Simulation summary

Y6PO12 (R-3) was studied in DFT (PBEsol), where its bulk modulus B equals 144 GPa. TaRhIrAl (Pmmm) was studied in DFT (PBEsol), where its bulk modulus B equals 251 GPa. orthorhombic PtNi3Al4 (Cmmm, #65) was studied in HSE06 hybrid DFT, where its bulk modulus B equals 177 GPa. hexagonal YScCSe (P63mc, #186) was studied in DFT (PBEsol), where its bulk modulus B equals 113 GPa. trigonal SnGe8Si3 (P3m1, #156) was studied in HSE06 hybrid DFT, where its bulk modulus B equals 74 GPa. Within DFT (PBEsol), rhombohedral CuAuSn (R-3m, #166) is found to have a bulk modulus B of 102 GPa. Within PET-MAD-S 1.6 (machine-learned potential), orthorhombic ordered Ga0.6In0.4P0.8Sb0.2 (Imm2, #44) is found to have a bulk modulus B of 66 GPa. MgIn2HfO6 (R3) was studied in DFT (PBEsol), where its bulk modulus B equals 159 GPa. hexagonal KLiTe (P63/mmc, #194) was studied in DFT (PBEsol), where its bulk modulus B equals 20 GPa. Within MACE-MPA-0 (machine-learned potential), Sn2MnTe4 (C2/m) is found to have a bulk modulus B of 30 GPa. rhombohedral CaLaTeSe (R3m, #160) was studied in PET-OMat-S (machine-learned potential), where its bulk modulus B equals 49 GPa. Within GAM, rhombohedral ordered Mg0.25Cd0.75Se0.25Te0.75 (R3m, #160) is found to have a bulk modulus B of 31 GPa.